{"formula": "Ag7CaZn5", "sg": "Imm2, orthorhombic", "xc": "DFT-r2SCAN", "width of the hyperbolic region [eV]": 0.00, "average imaginary part of the interband relative permittivity (800–2500 nm)": 49}
{"formula": "Fe2Pd4Cu3", "sg": "C2/m", "xc": "DFT-r2SCAN", "Fe 3d orbital occupancy per atom": 6.4, "barycentre of the filled part of the Fe 3d band referenced to the Fermi energy [eV]": -3.75, "Pd 4d orbital occupancy per atom": 9.4, "barycentre of the filled part of the Pd 4d band referenced to the Fermi energy [eV]": -3.30, "Cu 3d orbital occupancy per atom": 9.8, "barycentre of the filled part of the Cu 3d band referenced to the Fermi energy [eV]": -2.67}
{"formula": "InMg7", "sg": "I4/mmm, tetragonal", "xc": "DFT-r2SCAN", "unscreened free-electron (Drude) plasma energy [eV]": 7.22, "smallest principal Drude plasma energy ħω_p [eV]": 6.53, "ħω of the lowest plasmon [eV]": 11.29, "localised surface plasmon Q factor (−ε1/ε2) for 633 nm light": 2.7, "solar-weighted absorptance of an optically thick sample [%]": 12, "luminous transmittance T_lum for a 10 nm thin film [%]": 22}
{"formula": "Cu5Sc4Sr", "sg": "P4/mmm, tetragonal", "xc": "DFT-r2SCAN", "reflectance dip wavelength [nm]": 480, "reflectance at the dip [%]": 31}
{"formula": "LaFeIn2", "sg": "Cmcm", "xc": "DFT-r2SCAN", "La 5d partial density of states at the Fermi level per eV per La atom": 0.67, "La 4f partial density of states at the Fermi level per eV per La atom": 0.044, "Fe 3d partial density of states at the Fermi level per eV per Fe atom": 0.54, "In 5s partial density of states at the Fermi level per eV per In atom": 0.014, "In 5p partial density of states at the Fermi level per eV per In atom": 0.26}
{"formula": "Co3Ta", "sg": "I4/mmm, tetragonal", "xc": "DFT-r2SCAN", "reflectance at 450 nm [%]": 60, "reflectance at 550 nm [%]": 59, "reflectance at 633 nm [%]": 57, "reflectance at 650 nm [%]": 57}
{"formula": "CuEuS3Tm", "sg": "Cmcm, orthorhombic", "xc": "DFT-r2SCAN", "electron DOS effective mass [mₑ]": 0.82, "Nc at 300 K [cm⁻³]": 1.9e+19, "energy difference from the first conduction band to the next with the same spin [eV]": 0.40, "energy separation to the opposite-spin conduction band minimum [eV]": 0.02, "mdh* [mₑ]": 38, "valence band effective density of states Nv at 300 K [cm⁻³]": 5.9e+21}
{"formula": "LiSrTa2O6(OH)", "sg": "Ama2", "xc": "DFT-r2SCAN", "hydrostatic bulk modulus [GPa]": 57.3}
{"formula": "K2Li2PbO4", "sg": "C2/m", "xc": "DFT-r2SCAN", "calculated minimum direct band gap with spin-orbit coupling [eV]": 2.37}
{"formula": "CuNb", "sg": "Cmcm, orthorhombic", "xc": "DFT-r2SCAN", "nearest-neighbour spacing d(Cu–Cu) [Å]": 2.52, "nearest-neighbour spacing d(Nb–Nb) [Å]": 2.60}
{"formula": "Mn4S8Sr", "sg": "R-3m, rhombohedral", "xc": "DFT-r2SCAN", "calculated E_gap [eV]": 0.00}
{"formula": "rhodium trifluoride", "sg": "Pnma, orthorhombic", "xc": "DFT-r2SCAN", "Vzz(Rh) [×10²¹ V/m²]": -2.13, "electric field gradient asymmetry η at the rhodium nucleus": 0.30}